DFT-r2SCAN predicts that Sn2InCu (P4/mmm) has a density of states within about 0.4 eV of the Fermi level of 0.406 states/eV per atom. DFT-PBEsol gives HfNi2Si (Pmma) a calculated band gap of 0.00 eV.